Calculated properties

interstitial H near the interface of Al2O3 on Al0.25Ga0.75N(0001), 5.0 Å into the Al0.25Ga0.75N from interface 2, the N face, (000-1), of Al0.25Ga0.75N against Al2O3, bonded to 1 N at charge +1, bonded to 1 Al + 2 Ga at charge -1 by HSE (remark: one site in one model; one charge is only metastable; this method missed its lab check) → E(+1/0) − E$_V$, with E$_V$ of Al$_{0.25}$Ga$_{0.75}$N 3.90 eV, depth of the (+1/0) level below the Al$_{0.25}$Ga$_{0.75}$N conduction band minimum -0.19 eV, (+1/0) charge transition level above the VBM of amorphous Al$_2$O$_3$ 4.95 eV, thermodynamic transition level (+1/0), energy below the conduction band minimum of amorphous Al$_2$O$_3$ 0.49 eV
a Ga dangling bond (backed by three N) with added NH2 near the interface of SiO2 on the polar faces of Al0.25Ga0.75N, 0.6 Å into the Al0.25Ga0.75N from interface 1, the metal face, (0001), of Al0.25Ga0.75N against SiO2 by HSE (remark: one site in one model; a lower structure may be missing; the passivant also bonds to other atoms; its depth differs with its charge; this method missed its lab check) → E(+2/0) − E$_V$, with E$_V$ of Al$_{0.25}$Ga$_{0.75}$N 0.65 eV
an Al dangling bond (backed by three N) with Ge in place of the Al near the interface of Si3N4 on the polar faces of Al0.25Ga0.75N, 0.7 Å into the Al0.25Ga0.75N from interface 1, the metal face, (0001), of Al0.25Ga0.75N against Si3N4 by r²SCAN (remark: one site in one model; the defect moves or rebonds away from this site; the same calculation in HSE06 missed its lab check) → E(+2/+1) − E$_V$, with E$_V$ of Al$_{0.25}$Ga$_{0.75}$N 0.56 eV
Al vacancy near the interface of pseudomorphic Al$_{0.25}$Ga$_{0.75}$N on GaN(0001), 3.5 Å into the Al0.25Ga0.75N from interface 2, the N face, (000-1), of GaN against Al0.25Ga0.75N, at a site bonded to 4 N by HSE (remark: one site in one model; the defect moves or rebonds away from this site; this method missed its lab check) → E(+3/0) − E$_V$, with E$_V$ of Al$_{0.25}$Ga$_{0.75}$N 1.07 eV, depth of the (+3/0) level below the Al$_{0.25}$Ga$_{0.75}$N conduction band minimum 2.64 eV